Simulation summary

1. an isolated pair of neutral O and Ti atoms, lowest electronic state found, spin-unrestricted: scalar-relativistic LDA (remark: unlike r2SCAN's) net number of unpaired electrons at 0.45 Å 0.00